Within DFT-r2SCAN, an O atom (bonded to 3 Ga; 2.66 Å from the defect) at an O vacancy holding one H (charge +1; as H on metal; the missing O was bonded to 1 Ga and 3 Zn; nearest metals Ga at 1.9 Å, Zn at 2.1 Å, Zn at 2.7 Å, Zn at 3.3 Å and Zn at 3.4 Å) in low-density amorphous InGaZnO4 (5.53 g/cm³) (remark: such values missed their lab check; a learned potential made the glass) is found to have a quadrupole coupling C_Q of ¹⁷O of 4.86 MHz and a field-gradient asymmetry η of 0.73.

Within HSE06 on r2SCAN geometries, an O atom (neighbours Ga at 2.01 Å (which has 5 O), In at 2.19 Å (5 O), In at 2.21 Å (6 O), Ga at 2.31 Å (4 O); 2.3 Å from the defect) at an O vacancy holding one H (charge +1; as H on metal; the missing O was bonded to 3 In and 1 Ga; nearest metals Ga at 1.8 Å, In at 2.3 Å, In at 2.4 Å, Ga at 3.2 Å and In at 3.3 Å) in amorphous In-Ga oxide (In:Ga = 1:1) (remark: such values missed their lab check; a learned potential made the glass) is found to have a quadrupole coupling C_Q of ¹⁷O of 3.51 MHz and a field-gradient asymmetry η of 0.83.

An O atom (bonded to 1 Ga and 3 Zn at 1.86 to 2.15 Å) in a-InGaZnO (In:Ga:Zn = 4:2:3) (melt-quench model no. 4, without defects) was studied in DFT-r2SCAN (remark: such values missed their lab check; a learned potential made the glass; the sign means little, as η is near 1), where its quadrupole coupling C_Q of ¹⁷O equals 2.09 MHz and its field-gradient asymmetry η equals 0.99.

Within DFT-r2SCAN, an O atom (bonded to 3 In and 1 Zn; 3.93 Å from the defect) at an O vacancy holding two H (charge 0; as two H on metals; the missing O was bonded to 4 In; nearest metals In at 2.1 Å, In at 2.2 Å, In at 2.2 Å, In at 2.3 Å and Zn at 3.5 Å) in a-InZnO (In:Zn = 1:1) (remark: such values missed their lab check; a learned potential made the glass) is found to have a quadrupole coupling C_Q of ¹⁷O of 1.57 MHz and a field-gradient asymmetry η of 0.12.

An O atom (of a hydroxyl; neighbours Ga at 1.85 Å (which has 4 O), Zn at 1.95 Å (4 O); H at 1.008 Å; 1.01 Å from the defect) at interstitial H (charge -1; as a hydroxyl; nearest metals Zn at 2.4 Å, Ga at 2.5 Å, Zn at 2.6 Å, Ga at 2.7 Å and Zn at 2.7 Å) in a-InGaZnO (In:Ga:Zn = 1:2:1) was studied in HSE06 on r2SCAN geometries (remark: such values missed their lab check; a learned potential made the glass; it may ionize in a larger cell; metals trap two of the electrons, and in HSE06 such forms are almost never as stable as charge +1), where its quadrupole coupling C_Q of ¹⁷O equals 5.52 MHz and its field-gradient asymmetry η equals 0.60.

An O atom (bonded to 2 Ga and 2 Zn at 1.92 to 2.19 Å) in amorphous In-Ga-Zn oxide (In:Ga:Zn = 2:2:1) (defect-free, quenched sample 4) was studied in HSE06 on r2SCAN geometries (remark: such values missed their lab check; a learned potential made the glass), where its quadrupole coupling C_Q of ¹⁷O equals -3.03 MHz.

An O atom (bonded to 2 In and 1 Ga at 1.89 to 2.13 Å) in amorphous In-Ga-Zn oxide (In:Ga:Zn = 4:1:1) (defect-free, quenched sample 1) was studied in r2SCAN with semicore states (remark: such values missed their lab check; a learned potential made the glass), where its quadrupole coupling C_Q of ¹⁷O equals 5.74 MHz.

Within LAK on r2SCAN geometries, an O atom (bonded to 2 In and 2 Ga; 2.93 Å from the defect) at an O vacancy (charge +2; the missing O was bonded to 2 In and 2 Ga; nearest metals Ga at 2.2 Å, In at 2.6 Å, In at 2.7 Å, Ga at 2.7 Å and Ga at 3.4 Å) in a-InGaO (In:Ga = 2:1) (remark: such values missed their lab check; a learned potential made the glass) is found to have a quadrupole coupling C_Q of ¹⁷O of -2.83 MHz.